{"formula": "InSbSe₄", "sg": "P1̄", "xc": "HISS", "calculated E_g [eV]": 0.00}
{"formula": "ReSTe", "sg": "F4̄3m", "case": "uniaxially strained by -1.5% along [110]", "xc": "HSE", "calculated E_g [eV]": 0.42}
{"formula": "Al₅N₄P", "sg": "I4̄m2", "xc": "r²SCAN", "calculated E_g [eV]": 0.00}
{"formula": "ordered Cd₀.₄Hg₀.₆Se₀.₄Te₀.₂S₀.₄", "sg": "Pm", "xc": "r²SCAN", "calculated E_g [eV]": 0.00}
{"formula": "Nb₃Mo₂CrC₂N₄", "sg": "Cm", "xc": "HSE12s", "calculated E_g [eV]": 0.00}
{"formula": "Zr3NbGa2C2", "sg": "P-3m1", "case": "P-3m1 order with 0% unlike pairs", "xc": "r²SCAN", "calculated E_g [eV]": 0.00}
{"formula": "CrMoPAs₃", "sg": "Cm", "xc": "GGA-PBEsol", "calculated E_g [eV]": 0.00}
{"formula": "Cd2ZnO2Cl2", "sg": "C2/m", "xc": "r²SCAN", "calculated E_g [eV]": 2.05}
{"formula": "Ba₂SrPbTe₄", "sg": "P2/m", "xc": "HSE", "calculated E_g [eV]": 2.63}
{"formula": "Pd6Cu", "sg": "R-3", "xc": "AM05", "calculated E_g [eV]": 0.00}
{"formula": "TlInF₆", "sg": "R3̄", "xc": "HSE", "calculated E_g [eV]": 4.56}
{"formula": "Al₆Se₅S", "sg": "P3m1", "case": "(0001) biaxial strain, ε = -3%", "xc": "DD-PBE0", "calculated E_g [eV]": 2.38}
{"formula": "SbN₉", "sg": "R3̄", "case": "at 1 GPa", "xc": "PBEsol+D3(BJ)", "calculated E_g [eV]": 2.69}
{"formula": "B5AlP5As", "sg": "P3m1", "case": "+3% uniaxial strain along [11-20]", "xc": "MGGAC", "remark": "doubtful: so small a gap may close between the k-points", "calculated E_g [eV]": 0.09}
{"formula": "In₄Al₂P₅As", "sg": "P3m1", "xc": "PBEsol0", "calculated E_g [eV]": 2.16}
{"formula": "ordered Mo₀.₅W₀.₅Se₃", "sg": "P4mm", "xc": "AM05", "calculated E_g [eV]": 0.00}